compound, space group, method, result
Zn3RhLa4, P4/mmm, r²SCAN, La–Rh nearest-neighbor distance 3.11 Å; La–Zn nearest-neighbor distance 3.23 Å
AlScGe2, P4/mmm, r²SCAN, Al–Ge nearest-neighbor distance 2.88 Å; Sc–Ge nearest-neighbor distance 2.88 Å
MnHf3Sc3Sb2, P-62m, r²SCAN, Hf–Mn nearest-neighbor distance 2.64 Å; Hf–Sb nearest-neighbor distance 3.01 Å; Sc–Mn nearest-neighbor distance 3.02 Å
VFrTe2, C2/c, r²SCAN+rVV10, V–Te nearest-neighbor distance 2.60 Å; Fr–Te nearest-neighbor distance 3.95 Å
Ga2CuIr2FeTi2, P-4m2, r²SCAN, Ti–Fe nearest-neighbor distance 2.60 Å; Ti–Ir nearest-neighbor distance 2.60 Å; Fe–Ga nearest-neighbor distance 2.61 Å; Ir–Ga nearest-neighbor distance 2.61 Å; Cu–Ga nearest-neighbor distance 2.62 Å
Be2AgCsCl6, C2/c, r²SCAN+rVV10, Be–Cl nearest-neighbor distance 1.88 Å; Ag–Cl nearest-neighbor distance 2.64 Å; Cs–Cl nearest-neighbor distance 3.55 Å
Pt3Rb2S4, Fmmm, r²SCAN+rVV10, Pt–S nearest-neighbor distance 2.35 Å; Rb–S nearest-neighbor distance 3.45 Å
MoFeSi, Pnma, r²SCAN, Fe–Si nearest-neighbor distance 2.32 Å; Mo–Si nearest-neighbor distance 2.51 Å
In2Ag10Ca, Fmmm, r²SCAN, first-neighbor distance r(Ag–Ag) 2.76 Å; first-neighbor distance r(In–In) 2.80 Å; Ca–Ag nearest-neighbor distance 3.38 Å
Co5Mn, Cmmm, r²SCAN, first-neighbor distance r(Co–Co) 2.40 Å; Mn–Co nearest-neighbor distance 2.45 Å
Li2SrPuO6, R-3, r²SCAN, Pu–O nearest-neighbor distance 1.96 Å; Li–O nearest-neighbor distance 2.00 Å; Sr–O nearest-neighbor distance 2.51 Å
Cu4EuBa2LiO8, Amm2, r²SCAN, Cu–O nearest-neighbor distance 1.82 Å; Li–O nearest-neighbor distance 1.90 Å; Eu–O nearest-neighbor distance 2.39 Å; Ba–O nearest-neighbor distance 2.72 Å
URbS4, C2/c, r²SCAN+rVV10, first-neighbor distance r(S–S) 2.08 Å; U–S nearest-neighbor distance 2.59 Å; Rb–S nearest-neighbor distance 3.35 Å
Ga2AuIrBa, P4/mmm, r²SCAN, Ir–Ga nearest-neighbor distance 2.37 Å; Ir–Au nearest-neighbor distance 2.71 Å; Ba–Au nearest-neighbor distance 3.35 Å
Mg2Al2Te2Se3, P-3m1, r²SCAN+rVV10, Al–Se nearest-neighbor distance 2.30 Å; Al–Te nearest-neighbor distance 2.65 Å; Mg–Se nearest-neighbor distance 2.69 Å
Sn3Te3Se, P2_1/m, r²SCAN+rVV10, Sn–Se nearest-neighbor distance 2.97 Å; Sn–Te nearest-neighbor distance 2.97 Å
CeRhC2, P43, r²SCAN, first-neighbor distance r(C–C) 1.35 Å; Rh–C nearest-neighbor distance 2.05 Å; Ce–C nearest-neighbor distance 2.77 Å
Mn2GeSe4, I-42m, r²SCAN+rVV10, Ge–Se nearest-neighbor distance 2.37 Å; Mn–Se nearest-neighbor distance 2.51 Å
BiMn2Sc6, Immm, r²SCAN, first-neighbor distance r(Mn–Mn) 2.26 Å; Sc–Mn nearest-neighbor distance 2.66 Å; Sc–Bi nearest-neighbor distance 3.08 Å
NaSm2IrO6, P21/c, r²SCAN, Ir–O nearest-neighbor distance 1.94 Å; Na–O nearest-neighbor distance 2.23 Å; Sm–O nearest-neighbor distance 2.29 Å
PaFe2CdO6, P1, r²SCAN+U, Fe–O nearest-neighbor distance 1.98 Å; Pa–O nearest-neighbor distance 2.15 Å; Cd–O nearest-neighbor distance 2.23 Å
SnLa12Ge5, Immm, r²SCAN, first-neighbor distance r(Ge–Ge) 2.54 Å; La–Ge nearest-neighbor distance 3.08 Å; La–Sn nearest-neighbor distance 3.48 Å
Gd5O10Te2I3, C2/m, r²SCAN, Te–O nearest-neighbor distance 1.85 Å; Gd–O nearest-neighbor distance 2.21 Å; Gd–I nearest-neighbor distance 3.29 Å
Al3MoTi2, Cmmm, r²SCAN, Ti–Mo nearest-neighbor distance 2.70 Å; first-neighbor distance r(Al–Al) 2.72 Å